Simulation summary

compound; case; theory; remark; result
β-Ga2O3 (C2/m) with Sc on 4.17% of the Ga sites (1.6×10²¹ cm⁻³); periodic array of neutral dopants, site beside 6 O, at the undoped r2SCAN lattice, site symmetry m, no spin-orbit coupling; LAK on r2SCAN geometries; not checked against measurements; "CB group velocity divided by that of the pristine host, corrected for supercell folding and taken at the level one electron per impurity atom would reach 0.99; unfolded conduction-band spectral weight at the Fermi level expected for one electron per dopant 97 %; Sc character of the conduction band at the Fermi level corresponding to one electron per dopant 0.6 %; pre-doping CB weight on the replaced atom at EF for 1 e⁻ per dopant 2.1 %"
indium-doped 4H-SiC (P6_3mc) containing 1.3×10²¹ cm⁻³ of substitutional In_C (2.78% of that sublattice); periodic supercell, dopant charge state q = 0, h site next to 4 Si, undoped r2SCAN cell parameters, site point group 3m, SOC not included; HSE06 on r2SCAN geometries; "not checked against measurements; another form is close in energy, and other methods may prefer it"; "band velocity relative to the undoped band's (corrected for the array's band folding, valence band, at the level that one hole per dopant would reach) 0.91; unfolded VB spectral weight retention at the one-hole-per-dopant level 77 %; share of the band on In (valence band, at the level that one hole per dopant would reach) 0.4 %; share of the band on the replaced atom before doping (valence band, at the level that one hole per dopant would reach) 2.1 %"
3C-SiC (F-43m) with Ge on 0.926% of the C sites (4.5×10²⁰ cm⁻³); periodic array of neutral dopants, at the undoped r2SCAN lattice, no spin-orbit coupling; LAK on r2SCAN geometries; not checked against measurements; "CB group velocity divided by that of the pristine host, corrected for supercell folding and taken at the level one electron per impurity atom would reach 1; unfolded conduction-band spectral weight at the Fermi level expected for one electron per dopant 95 %; Ge character of the conduction band at the Fermi level corresponding to one electron per dopant 1.1 %; pre-doping CB weight on the replaced atom at EF for 1 e⁻ per dopant 0.2 %"
F-43m phase of InP with Ge-for-P substitution at 6.25% of the P positions (doping level 1.2×10²¹ cm⁻³); periodic dopant array, charge state q = 0, cell fixed to the undoped r2SCAN+rVV10 lattice, no SOC; TASK on r2SCAN geometries; "not checked against measurements; the mass is rough, as the band is strongly mixed"; doped-to-undoped band velocity ratio at the Fermi surface, corrected for supercell band folding 1.03
heavily phosphorus-doped 3C-SiC (F-43m, doping concentration 3.0×10²¹ cm⁻³, 6.25% Si-site substitution); periodic neutral impurities, r2SCAN lattice of the undoped host, spin-orbit coupling neglected; TASK on r2SCAN geometries; not checked against measurements; "doped-to-undoped band velocity ratio at the Fermi surface, corrected for supercell band folding 0.98; fraction of spectral weight remaining in the unfolded band at the Fermi surface (FS) 98 %; P-derived fraction of the band at the Fermi level EF 9.4 %; host band weight on the substitution site before doping (at the Fermi surface) 4.7 %"
Bi-doped 3C-SiC (F-43m, 7.6×10²⁰ cm⁻³, 1.56% of C sites substituted); periodic neutral impurities, r2SCAN lattice of the undoped host, spin-orbit coupling neglected; r²SCAN; not checked against measurements; "doped-to-undoped band velocity ratio at the Fermi surface, corrected for supercell band folding 1.02; fraction of spectral weight remaining in the unfolded band at the Fermi surface (FS) 77 %; Bi-derived fraction of the band at the Fermi level EF 3.7 %; host band weight on the substitution site before doping (at the Fermi surface) 0.4 %"
Mo-doped SnO2 (P42/mnm, 6.25% of Sn sites substituted, 1.7×10²¹ cm⁻³); periodic neutral impurities, r2SCAN lattice of the undoped host, spin-orbit coupling neglected; HSE06 on r2SCAN geometries; not checked against measurements; "CB group velocity divided by that of the pristine host, corrected for supercell folding and taken at the level one electron per impurity atom would reach 0.94; unfolded conduction-band spectral weight at the Fermi level expected for one electron per dopant 90 %; Mo character of the conduction band at the Fermi level corresponding to one electron per dopant 2.4 %; pre-doping CB weight on the replaced atom at EF for 1 e⁻ per dopant 3.3 %"
Mo-site-doped 2H-MoSe2 (P63/mmc) with an atomic ratio Re/(Mo + Re) of 2% (3.2×10²⁰ cm⁻³); layered bulk, neutral dopants in a periodic supercell, undoped r2SCAN+rVV10 lattice parameters, without SOC; TASK on r2SCAN+rVV10 geometries; "not checked against measurements; its carriers are neither clearly free nor bound"; "CB group velocity divided by that of the pristine host, corrected for supercell folding and taken at the level one electron per impurity atom would reach 0.99; unfolded conduction-band spectral weight at the Fermi level expected for one electron per dopant 80 %; Re character of the conduction band at the Fermi level corresponding to one electron per dopant 5.7 %; pre-doping CB weight on the replaced atom at EF for 1 e⁻ per dopant 1.5 %"
germanium-doped GaAs (F-43m) with a dopant concentration of 8.1×10²⁰ atoms/cm³ (3.7% of the arsenic replaced); periodic neutral impurities, r2SCAN lattice of the undoped host, spin-orbit coupling neglected; r²SCAN; not checked against measurements; "doped-to-undoped band velocity ratio at the Fermi surface, corrected for supercell band folding 1.01; fraction of spectral weight remaining in the unfolded band at the Fermi surface (FS) 87 %; Ge-derived fraction of the band at the Fermi level EF 9.0 %; host band weight on the substitution site before doping (at the Fermi surface) 2.7 %"
hexagonal GaN (P63mc) in which Zn substitutes for 2.08% of the Ga (dopant concentration 9.2×10²⁰ cm⁻³); periodic neutral impurities, r2SCAN lattice of the undoped host, spin-orbit coupling neglected; LAK on r2SCAN geometries; not checked against measurements; "doped-to-undoped band velocity ratio at the Fermi surface, corrected for supercell band folding 0.88; fraction of spectral weight remaining in the unfolded band at the Fermi surface (FS) 73 %; Zn-derived fraction of the band at the Fermi level EF 6.5 %; host band weight on the substitution site before doping (at the Fermi surface) 0.5 %"
cadmium-doped InP (F-43m) with a dopant concentration of 3.1×10²⁰ atoms/cm³ (1.56% of the indium replaced); periodic dopant array, charge state q = 0, cell fixed to the undoped r2SCAN+rVV10 lattice, no SOC; TASK on r2SCAN geometries; not checked against measurements; "doped-to-undoped band velocity ratio at the Fermi surface, corrected for supercell band folding 0.96; fraction of spectral weight remaining in the unfolded band at the Fermi surface (FS) 91 %; Cd-derived fraction of the band at the Fermi level EF 2.1 %; host band weight on the substitution site before doping (at the Fermi surface) 0.4 %"
P-doped 4H-SiC (P6₃mc, 1.56% of C sites substituted, 7.6×10²⁰ cm⁻³); periodic supercell, dopant charge state q = 0, h site next to 4 Si, undoped r2SCAN cell parameters, site point group 3m, SOC not included; r²SCAN; "not checked against measurements; another form is close in energy, and other methods may prefer it"; "doped-to-undoped band velocity ratio at the Fermi surface, corrected for supercell band folding 1; fraction of spectral weight remaining in the unfolded band at the Fermi surface (FS) 98 %; P-derived fraction of the band at the Fermi level EF 2.2 %; host band weight on the substitution site before doping (at the Fermi surface) 0.3 %"